Calculated properties

Q: What does r2SCAN give for MgPdAu6 in P-6m2?
A: The real relative permittivity (n² − k²) at 633 nm is -11 and the ε_2 at 633 nm is 11.

Q: What does r2SCAN give for LaPt3Ge in P4mm, No. 99?
A: The real relative permittivity (n² − k²) at 633 nm is -6.6 and the ε_2 at 633 nm is 19.

Q: What does r2SCAN give for Pd5PtIn6 in Cmmm, No. 65?
A: The real relative permittivity (n² − k²) at 633 nm is -3.2 and the ε_2 at 633 nm is 6.4.

Q: What does r2SCAN give for Mg2Ni3Ga in R-3m, No. 166?
A: The real relative permittivity (n² − k²) at 633 nm is -10 and the ε_2 at 633 nm is 14.

Q: What does r2SCAN give for LaNiRhGa2 in P4/nmm, No. 129?
A: The real relative permittivity (n² − k²) at 633 nm is -4.6 and the ε_2 at 633 nm is 19.

Task: estimate the r2SCAN result for La4Ni2Zn3 in C2/m, No. 12.
Answer: real relative permittivity (n² − k²) at 633 nm -4.9 and ε_2 at 633 nm 20

Task: estimate the r2SCAN result for Nb6CrRu in I4/mmm, No. 139.
Answer: real relative permittivity (n² − k²) at 633 nm -5.5 and ε_2 at 633 nm 30

Q: What does r2SCAN give for Sr2AuGe in P4/mmm, No. 123?
A: The real relative permittivity (n² − k²) at 633 nm is -7.3 and the ε_2 at 633 nm is 9.7.

Task: estimate the r2SCAN result for La3Mg2Ag3 in P6_3/mcm, No. 193.
Answer: real relative permittivity (n² − k²) at 633 nm -11 and ε_2 at 633 nm 16

Task: estimate the r2SCAN result for MgGa8 in I4/mmm, No. 139.
Answer: real relative permittivity (n² − k²) at 633 nm -58 and ε_2 at 633 nm 22

Task: estimate the r2SCAN+rVV10 result for Te3Se in C2/m, No. 12.
Answer: real relative permittivity (n² − k²) at 633 nm -35 and ε_2 at 633 nm 11

Task: estimate the r2SCAN result for Ca2MgScSe4 in P2/m, No. 10.
Answer: real relative permittivity (n² − k²) at 633 nm 3.6 and ε_2 at 633 nm 0.98

Q: What does r2SCAN give for CaAg4Al6 in P-6m2, No. 187?
A: The real relative permittivity (n² − k²) at 633 nm is -14 and the ε_2 at 633 nm is 23.

Task: estimate the r2SCAN result for ordered Ba0.25Sr0.25Ca0.5Au in R-3m, No. 166.
Answer: real relative permittivity (n² − k²) at 633 nm -6.1 and ε_2 at 633 nm 6.2

Q: What does r2SCAN give for Y2Zn16Al in R3m?
A: The real relative permittivity (n² − k²) at 633 nm is 3.0 and the ε_2 at 633 nm is 35.

Task: estimate the r2SCAN result for NiZn8Ga2 in C2/m.
Answer: real relative permittivity (n² − k²) at 633 nm -15 and ε_2 at 633 nm 33

Task: estimate the r2SCAN result for Ni3IrSb8 in P2/m, No. 10.
Answer: real relative permittivity (n² − k²) at 633 nm 9.0 and ε_2 at 633 nm 29

Task: estimate the r2SCAN result for SrAu2Al2 in I4/mmm, No. 139.
Answer: real relative permittivity (n² − k²) at 633 nm -10 and ε_2 at 633 nm 18

Task: estimate the r2SCAN result for BaRhPdAs2 in I-4m2.
Answer: real relative permittivity (n² − k²) at 633 nm -0.72 and ε_2 at 633 nm 6.9

Task: estimate the r2SCAN result for La3Ni6Zn2 in Im-3m.
Answer: real relative permittivity (n² − k²) at 633 nm -4.9 and ε_2 at 633 nm 28

Q: What does r2SCAN give for Ca3GaAlSi2 in Imm2, No. 44?
A: The real relative permittivity (n² − k²) at 633 nm is 13 and the ε_2 at 633 nm is 14.

Q: What does r2SCAN give for TiRh5As in P4/mmm, No. 123?
A: The real relative permittivity (n² − k²) at 633 nm is 12 and the ε_2 at 633 nm is 27.

Q: What does r2SCAN give for BaAg2Al6 in P4/mmm, No. 123?
A: The real relative permittivity (n² − k²) at 633 nm is -15 and the ε_2 at 633 nm is 31.

Q: What does r2SCAN give for Zr2TiAg2 in Cmmm?
A: The real relative permittivity (n² − k²) at 633 nm is -1.4 and the ε_2 at 633 nm is 32.

Q: What does r2SCAN give for ZnGa8 in I4/mmm, No. 139?
A: The real relative permittivity (n² − k²) at 633 nm is -44 and the ε_2 at 633 nm is 15.

Q: What does r2SCAN give for CaSc2Pd4Ga in R-3m?
A: The real relative permittivity (n² − k²) at 633 nm is -2.3 and the ε_2 at 633 nm is 7.8.

Task: estimate the r2SCAN result for La6Rh4Pd in I-42m, No. 121.
Answer: real relative permittivity (n² − k²) at 633 nm 2.1 and ε_2 at 633 nm 21

Q: What does r2SCAN give for Sc4TiN5 in I4/mmm?
A: The real relative permittivity (n² − k²) at 633 nm is 6.4 and the ε_2 at 633 nm is 1.8.

Task: estimate the r2SCAN result for PtAuZn2 in Cmmm.
Answer: real relative permittivity (n² − k²) at 633 nm -9.5 and ε_2 at 633 nm 11

Task: estimate the r2SCAN result for SrMgNi4 in F-43m, No. 216.
Answer: real relative permittivity (n² − k²) at 633 nm -8.1 and ε_2 at 633 nm 17

Q: What does r2SCAN give for Sr2PtSn3 in Cm?
A: The real relative permittivity (n² − k²) at 633 nm is 4.6 and the ε_2 at 633 nm is 23.

Q: What does r2SCAN give for ScMgCu4In2 in P4/mmm, No. 123?
A: The real relative permittivity (n² − k²) at 633 nm is -6.8 and the ε_2 at 633 nm is 24.